According to rSCAN, Sc₅BN₆ [P3m1, #156] (remark: doubtful) has a hole mass (harmonic mean over directions) of 3.080 m_e. At the PBE+SOC level, HfSiC2 [P63mc] shows a hole mass (harmonic mean over directions) of 0.422 m_e. According to DFT (PBE), HfSi₂N₄ [Cc, #9] (-3.6% [100] uniaxial strain) has a hole mass (harmonic mean over directions) of 2.062 m_e, an energy relative to the unstrained cell of 12.13 meV/atom and a uniaxial stress, positive in tension of -10.00 GPa. At the DFT (PBE) level, SiGe5N8 [Cc] (-2.4% biaxial strain in the (001) plane, other dimensions held) (remark: doubtful) shows a hole mass (harmonic mean over directions) of 1.723 m_e.